DFT results

r2SCAN+SOC gives iridium at the titanium position in cubic titanium(IV) sulfide (1 in 16) a calculated gap between filled and empty levels of 0.000 eV. r2SCAN+D3(BJ) predicts that a neutral selenium antisite on the sulfur site (site 3 of 3) in Pt4S3Se7Ti in P3m1 (45-atom cell) has a mean outward shift of the defect site's first shell of neighbours of 0.044 Å and a largest shift of a host atom of 0.057 Å. HISS gives Cu2Hf4LaN8Y in Amm2 a volume of 12.2 Å³ per atom. AM05 predicts that the (11-20) face of ClHOSr in P63mc (10.3 Å film) has an electron affinity of 0.80 eV.